- reaction of SiH3-SiH3 with H2O in water breaking the Si-Si bond (Si cluster model), 1 extra explicit H2O, pure water with no added etchant, direct, adduct-free: B3LYP-D4/C-PCM (remark: this method missed its lab check) Gibbs free energy increase at 25 °C between the two points that define the ωB97M-V barrier 168.3 kJ/mol
- amorphous In-Ga-Zn oxide (In:Ga:Zn = 3:1:1), In atom (bonded to 5 O; 2.89 Å from the defect) at an O vacancy holding one H (charge +1; as H on metal; the missing O was bonded to 3 In and 1 Zn; nearest metals In at 2.1 Å, In at 2.2 Å, Zn at 2.2 Å, In at 2.4 Å and Ga at 2.9 Å): LAK on r2SCAN geometries (remark: such values missed their lab check, which had only other elements; a learned potential made the glass) indium-115 quadrupolar coupling C_Q 190 MHz
- (001)-oriented anatase TiO2 after surface hydroxylation (4.7 × 10¹⁴ terminal OH groups/cm²), surface Ti atom (bonded to 5 O, and to F of the adsorbate; 1.7 Å below the adsorbate-free surface's top heavy atom; Ti-O 1.89 to 2.03 Å, Ti-adsorbate F 2.07 Å) beside intact adsorbed MoF6, adsorbate coverage of 0.78 per nm²: r2SCAN ΔSCF on r2SCAN+rVV10 geometries (remark: its lab check passed, but had no case like this; the real surface's full reconstruction is left out; at best metastable, as a reacted form is lower; less sure for a transition metal in a compound) titanium 2p3/2 core-electron binding energy shift (ΔCEBE) from the same level in the substrate 0.31 eV, initial-state component of the Ti 2p3/2 binding energy shift with respect to the substrate line 0.19 eV, ΔBE_final(Ti 2p3/2) vs. substrate peak 0.12 eV
- BN (No. 216), interstitial S atom (S_i), at the energy minimum of the migration path: r2SCAN meta-GGA (remark: not checked against measurements) relaxation volume ΔV_rel of the 0 charge state 20.1 Å^3
- alpha-GaN, Ge-F pair (Ge_Ga–F_i), charge +1, spin 1/2, about C1 symmetry, nucleus: N with 3 Ga at 1.89 to 1.95 Å and 1 F at 2.15 Å, with the most spin: r2SCAN on HSE06 geometries (remark: this charge is never the stable one) CQ(¹⁴N) 3.84 MHz, spin-up minus spin-down electron count in the atom's Voronoi cell 0.789 electrons
- Mo5Si3 (No. 140), W5Si3-type phase, under pure shear stress on (110) along [1-11]: r2SCAN meta-GGA true (Cauchy) shear stress when sheared by 21% 18.8 GPa, true (Cauchy) shear stress when sheared by 24.5% 19.4 GPa, true (Cauchy) shear stress when sheared by 26.2% 19.0 GPa
- gas-phase ligand exchange Ru(C2H5)Cp(CO)2 + Al(CH3)3 → Ru(C2H5)(CH3)(CO)2 + Al(CH3)2Cp: ωB97X-D3(BJ) (ωB97X-V for some structures) entropy of reaction at 298 K and 1 bar 14.4 J/(mol K), ZPE contribution to the enthalpy of reaction -2.4 kJ/mol
- wurtzite AlN, Be-Li pair (Be_Al–Li_Al), charge -1, spin 1, about C1 symmetry, nucleus: Al with 4 N at 1.87 to 1.91 Å, 4.64 Å from the atom with the most spin: DD-PBE0 on HSE06 geometries ²⁷Al nuclear quadrupole coupling constant (NQCC) 5.03 MHz, spin-up minus spin-down electron count in the atom's Voronoi cell -0.003 electrons